With ωB97X, we obtain for ferroelectric orthorhombic zirconium oxide (applied [001]–[010] shear of +3.6%) a calculated band gap of 10.69 eV. In experiments on unstrained ZrO2 (phase not stated), the band gap is 5.68 eV.
Calculations on diyttrium triselenide (Y₂Se₃) in C2/m (biaxially strained by -3% in the (001) plane) with r2SCAN yield a calculated band gap of 1.44 eV.
Calculations on YLuO4 in C2/m with PBEsol0+SOC yield a calculated band gap of 6.51 eV.
With HSE06, we obtain for MgNiCu in Imma a calculated band gap of 0.00 eV.